First-principles data

[r2SCAN with a full core hole] a-InGaO (In:Ga = 1:1), O atom (neighbours Ga at 1.80 Å (which has 4 O), Ga at 1.96 Å (5 O), In at 2.05 Å (7 O)), defect-free, quenched sample 1, 1 eV broadening, energy scale calibrated to ZnO's measured peak (remark: such values missed their lab check; a learned potential made the glass): O K-edge absorption onset at a cross section of 0.25 Mb = 532.38 eV, spectral centroid Ec of the oxygen K-edge absorption in the range 528 to 548 eV = 539.12 eV, location of the 1st of 3 maxima in the O K-edge absorption cross-section = 533.8 eV, O K-edge photoabsorption peak location (no. 2 of 3) = 536.9 eV, energy position of peak 3 of 3 in the O K-edge absorption spectrum = 540.8 eV
[r2SCAN with a full core hole] non-crystalline InGaZnO4 formed by cooling at 270 kelvin per picosecond, O atom (neighbours Ga at 1.87 Å (which has 5 O), In at 2.05 Å (5 O), In at 2.14 Å (6 O); 1.94 Å from the defect) at an O vacancy (charge +2; the missing O was bonded to 3 In; nearest metals In at 2.3 Å, In at 2.5 Å, In at 2.7 Å, In at 3.2 Å and Ga at 3.5 Å), 1 eV broadening, energy scale calibrated to ZnO's measured peak (remark: such values missed their lab check; a learned potential made the glass): O K-edge absorption onset at a cross section of 0.25 Mb = 531.29 eV, spectral centroid Ec of the oxygen K-edge absorption in the range 528 to 548 eV = 538.79 eV, location of the 1st of 4 maxima in the O K-edge absorption cross-section = 533.6 eV, O K-edge photoabsorption peak location (no. 2 of 4) = 537.8 eV, energy position of peak 3 of 4 in the O K-edge absorption spectrum = 540.5 eV, photon energy of the 4th of 4 absorption maxima at the oxygen K edge = 546.3 eV
[r2SCAN with a full core hole] amorphous In-Ga-Zn oxide (In:Ga:Zn = 1:3:2), O atom (neighbours Ga at 1.85 Å (which has 4 O), Ga at 1.87 Å (4 O), Zn at 2.14 Å (3 O), Zn at 2.31 Å (4 O); 2.53 Å from the defect) at an O vacancy (charge 0; the missing O was bonded to 1 Ga and 3 Zn; nearest metals Zn at 1.4 Å, Ga at 1.6 Å, Zn at 2.0 Å, Zn at 2.0 Å and Ga at 3.1 Å), 1 eV broadening, energy scale calibrated to ZnO's measured peak (remark: such values missed their lab check; a learned potential made the glass): O K-edge absorption onset at a cross section of 0.25 Mb = 532.86 eV, spectral centroid Ec of the oxygen K-edge absorption in the range 528 to 548 eV = 538.46 eV, location of the 1st of 2 maxima in the O K-edge absorption cross-section = 535.3 eV, O K-edge photoabsorption peak location (no. 2 of 2) = 546.9 eV
[r2SCAN with half a core hole] a-InGaO (In:Ga = 3:1), O atom (neighbours Ga at 1.90 Å (which has 5 O), In at 2.10 Å (5 O), In at 2.20 Å (6 O), In at 2.32 Å (6 O)), defect-free, quenched sample 3, 1 eV broadening, energy scale calibrated to ZnO's measured peak (remark: such values missed their lab check; a learned potential made the glass): O K-edge absorption onset at a cross section of 0.25 Mb = 532.09 eV, spectral centroid Ec of the oxygen K-edge absorption in the range 528 to 548 eV = 538.84 eV, location of the 1st of 2 maxima in the O K-edge absorption cross-section = 534.3 eV, O K-edge photoabsorption peak location (no. 2 of 2) = 537.6 eV
[r2SCAN with half a core hole] amorphous In-Ga-Zn-O (In:Ga:Zn = 10:1:1), O atom (of a hydroxyl; neighbours In at 2.07 Å (which has 6 O), In at 2.26 Å (6 O); H at 0.984 Å; 0.98 Å from the defect) at interstitial H (charge +1; as a hydroxyl; nearest metals Ga at 2.4 Å, In at 2.6 Å, In at 2.9 Å, In at 3.1 Å and In at 3.3 Å), 1 eV broadening, energy scale calibrated to ZnO's measured peak (remark: such values missed their lab check; a learned potential made the glass; includes a lasting rearrangement of the glass): O K-edge absorption onset at a cross section of 0.25 Mb = 532.76 eV, spectral centroid Ec of the oxygen K-edge absorption in the range 528 to 548 eV = 539.92 eV, location of the 1st of 2 maxima in the O K-edge absorption cross-section = 535.8 eV, O K-edge photoabsorption peak location (no. 2 of 2) = 541.1 eV
[r2SCAN with half a core hole] amorphous In-Ga-Zn oxide (In:Ga:Zn = 2:1:1), O atom (neighbours Zn at 1.87 Å (which has 4 O), In at 2.16 Å (6 O), In at 2.25 Å (5 O), In at 2.26 Å (5 O); 2.75 Å from the defect) at an O vacancy (charge +2; the missing O was bonded to 3 In and 1 Zn; nearest metals In at 2.2 Å, In at 2.2 Å, In at 2.4 Å, Zn at 2.9 Å and In at 3.6 Å), 1 eV broadening, energy scale calibrated to ZnO's measured peak (remark: such values missed their lab check; a learned potential made the glass; includes a lasting rearrangement of the glass): O K-edge absorption onset at a cross section of 0.25 Mb = 531.36 eV, spectral centroid Ec of the oxygen K-edge absorption in the range 528 to 548 eV = 538.66 eV, location of the 1st of 4 maxima in the O K-edge absorption cross-section = 533.8 eV, O K-edge photoabsorption peak location (no. 2 of 4) = 538.2 eV, energy position of peak 3 of 4 in the O K-edge absorption spectrum = 541.3 eV, photon energy of the 4th of 4 absorption maxima at the oxygen K edge = 544.4 eV
[LAK with a full core hole on r2SCAN geometries] amorphous In-Ga-Zn oxide (In:Ga:Zn = 4:1:1), O atom (of a hydroxyl; neighbours In at 2.19 Å (which has 6 O), In at 2.20 Å (6 O); H at 0.983 Å; 0.98 Å from the defect) at interstitial H (charge +1; as a hydroxyl; nearest metals In at 2.4 Å, In at 2.8 Å, In at 2.8 Å, In at 2.9 Å and Ga at 3.0 Å), 1 eV broadening, energy scale calibrated to ZnO's measured peak (remark: such values missed their lab check; a learned potential made the glass): O K-edge absorption onset at a cross section of 0.25 Mb = 532.93 eV, spectral centroid Ec of the oxygen K-edge absorption in the range 528 to 548 eV = 539.08 eV, location of the 1st of 2 maxima in the O K-edge absorption cross-section = 536.0 eV, O K-edge photoabsorption peak location (no. 2 of 2) = 539.0 eV
[LAK with a full core hole on r2SCAN geometries] amorphous In2O3, O atom (neighbours In at 2.11 Å (which has 5 O), In at 2.15 Å (5 O), In at 2.27 Å (6 O), In at 2.36 Å (6 O)), defect-free, quenched sample 1, 1 eV broadening, energy scale calibrated to ZnO's measured peak (remark: such values missed their lab check; a learned potential made the glass): O K-edge absorption onset at a cross section of 0.25 Mb = 531.44 eV, spectral centroid Ec of the oxygen K-edge absorption in the range 528 to 548 eV = 538.01 eV, location of the 1st of 4 maxima in the O K-edge absorption cross-section = 533.0 eV, O K-edge photoabsorption peak location (no. 2 of 4) = 536.4 eV, energy position of peak 3 of 4 in the O K-edge absorption spectrum = 537.7 eV, photon energy of the 4th of 4 absorption maxima at the oxygen K edge = 543.0 eV
[r2SCAN with a full core hole] amorphous In-Ga-Zn-O (In:Ga:Zn = 5:1:3), O atom (neighbours In at 2.07 Å (which has 6 O), Zn at 2.15 Å (5 O), In at 2.23 Å (6 O), In at 2.34 Å (6 O)), defect-free, quenched sample 2, 1 eV broadening, energy scale calibrated to ZnO's measured peak (remark: such values missed their lab check; a learned potential made the glass): O K-edge absorption onset at a cross section of 0.25 Mb = 531.21 eV, spectral centroid Ec of the oxygen K-edge absorption in the range 528 to 548 eV = 537.96 eV, location of the 1st of 3 maxima in the O K-edge absorption cross-section = 532.6 eV, O K-edge photoabsorption peak location (no. 2 of 3) = 536.8 eV, energy position of peak 3 of 3 in the O K-edge absorption spectrum = 538.7 eV
[LAK with a full core hole on r2SCAN geometries] amorphous In-Ga-Zn-O (In:Ga:Zn = 4:2:3), O atom (neighbours Ga at 1.83 Å (which has 4 O), In at 2.11 Å (5 O), In at 2.14 Å (5 O)), defect-free, quenched sample 2, 1 eV broadening, energy scale calibrated to ZnO's measured peak (remark: such values missed their lab check; a learned potential made the glass): O K-edge absorption onset at a cross section of 0.25 Mb = 531.63 eV, spectral centroid Ec of the oxygen K-edge absorption in the range 528 to 548 eV = 538.03 eV, location of the 1st of 2 maxima in the O K-edge absorption cross-section = 534.5 eV, O K-edge photoabsorption peak location (no. 2 of 2) = 538.5 eV
[r2SCAN with a full core hole] amorphous In-Ga-Zn-O (In:Ga:Zn = 1:1:4), O atom (neighbours Zn at 1.97 Å (which has 4 O), Zn at 1.99 Å (4 O), Zn at 2.01 Å (4 O), Zn at 2.03 Å (4 O)), defect-free, quenched sample 3, 1 eV broadening, energy scale calibrated to ZnO's measured peak (remark: such values missed their lab check; a learned potential made the glass): O K-edge absorption onset at a cross section of 0.25 Mb = 531.98 eV, spectral centroid Ec of the oxygen K-edge absorption in the range 528 to 548 eV = 538.55 eV, location of the 1st of 2 maxima in the O K-edge absorption cross-section = 537.1 eV, O K-edge photoabsorption peak location (no. 2 of 2) = 545.4 eV
[r2SCAN with half a core hole] amorphous In-Ga-Zn-O (In:Ga:Zn = 3:1:2), O atom (neighbours In at 2.09 Å (which has 5 O), In at 2.16 Å (6 O), In at 2.19 Å (6 O); 3.59 Å from the defect) at an O vacancy (charge +2; the missing O was bonded to 2 In and 1 Ga; nearest metals Ga at 2.4 Å, In at 2.6 Å, Ga at 3.2 Å, In at 3.3 Å and Zn at 3.4 Å), 1 eV broadening, energy scale calibrated to ZnO's measured peak (remark: such values missed their lab check; a learned potential made the glass): O K-edge absorption onset at a cross section of 0.25 Mb = 530.83 eV, spectral centroid Ec of the oxygen K-edge absorption in the range 528 to 548 eV = 537.87 eV, location of the 1st of 2 maxima in the O K-edge absorption cross-section = 533.6 eV, O K-edge photoabsorption peak location (no. 2 of 2) = 538.7 eV
[LAK with a full core hole on r2SCAN geometries] amorphous In-Zn oxide (In:Zn = 1:1), O atom (neighbours Zn at 1.87 Å (which has 4 O), Zn at 2.00 Å (4 O), In at 2.23 Å (5 O), In at 2.40 Å (6 O)), defect-free, quenched sample 1, 1 eV broadening, energy scale calibrated to ZnO's measured peak (remark: such values missed their lab check; a learned potential made the glass): O K-edge absorption onset at a cross section of 0.25 Mb = 531.71 eV, spectral centroid Ec of the oxygen K-edge absorption in the range 528 to 548 eV = 538.49 eV, location of the 1st of 5 maxima in the O K-edge absorption cross-section = 533.1 eV, O K-edge photoabsorption peak location (no. 2 of 5) = 534.5 eV, energy position of peak 3 of 5 in the O K-edge absorption spectrum = 536.9 eV, photon energy of the 4th of 5 absorption maxima at the oxygen K edge = 541.0 eV
[LAK with a full core hole on r2SCAN geometries] amorphous In-Ga-Zn-O (In:Ga:Zn = 3:1:1), O atom (neighbours In at 2.07 Å (which has 5 O), In at 2.18 Å (6 O), In at 2.25 Å (6 O)), defect-free, quenched sample 4, 1 eV broadening, energy scale calibrated to ZnO's measured peak (remark: such values missed their lab check; a learned potential made the glass): O K-edge absorption onset at a cross section of 0.25 Mb = 530.61 eV, spectral centroid Ec of the oxygen K-edge absorption in the range 528 to 548 eV = 537.88 eV, location of the 1st of 2 maxima in the O K-edge absorption cross-section = 532.7 eV, O K-edge photoabsorption peak location (no. 2 of 2) = 537.3 eV
[r2SCAN with a full core hole] amorphous In-Ga-Zn oxide (In:Ga:Zn = 1:3:6), O atom (of a hydroxyl; neighbours Zn at 1.97 Å (which has 4 O), In at 2.14 Å (5 O); H at 0.970 Å; 0.97 Å from the defect) at interstitial H (charge +1; as a hydroxyl; nearest metals Zn at 2.5 Å, Zn at 2.5 Å, In at 2.7 Å, Ga at 2.9 Å and Zn at 3.0 Å), 1 eV broadening, energy scale calibrated to ZnO's measured peak (remark: such values missed their lab check; a learned potential made the glass; the structure isn't a minimum in HSE06): O K-edge absorption onset at a cross section of 0.25 Mb = 533.17 eV, spectral centroid Ec of the oxygen K-edge absorption in the range 528 to 548 eV = 539.03 eV, location of the 1st of 2 maxima in the O K-edge absorption cross-section = 535.7 eV, O K-edge photoabsorption peak location (no. 2 of 2) = 538.1 eV
[LAK with a full core hole on r2SCAN geometries] amorphous In-Ga-Zn-O (In:Ga:Zn = 2:1:2), O atom (neighbours Ga at 1.85 Å (which has 5 O), In at 2.08 Å (5 O), In at 2.24 Å (6 O), Zn at 2.31 Å (5 O)), defect-free, quenched sample 2, 1 eV broadening, energy scale calibrated to ZnO's measured peak (remark: such values missed their lab check; a learned potential made the glass): O K-edge absorption onset at a cross section of 0.25 Mb = 531.76 eV, spectral centroid Ec of the oxygen K-edge absorption in the range 528 to 548 eV = 538.72 eV, location of the 1st of 4 maxima in the O K-edge absorption cross-section = 533.4 eV, O K-edge photoabsorption peak location (no. 2 of 4) = 535.0 eV, energy position of peak 3 of 4 in the O K-edge absorption spectrum = 539.6 eV, photon energy of the 4th of 4 absorption maxima at the oxygen K edge = 546.6 eV
[LAK with a full core hole on r2SCAN geometries] amorphous Ga2O3, O atom (neighbours Ga at 1.88 Å (which has 5 O), Ga at 1.89 Å (5 O), Ga at 1.91 Å (5 O)), defect-free, quenched sample 4, 1 eV broadening, energy scale calibrated to ZnO's measured peak (remark: such values missed their lab check; a learned potential made the glass): O K-edge absorption onset at a cross section of 0.25 Mb = 533.17 eV, spectral centroid Ec of the oxygen K-edge absorption in the range 528 to 548 eV = 538.74 eV, location of the 1st of 3 maxima in the O K-edge absorption cross-section = 534.7 eV, O K-edge photoabsorption peak location (no. 2 of 3) = 538.5 eV, energy position of peak 3 of 3 in the O K-edge absorption spectrum = 544.6 eV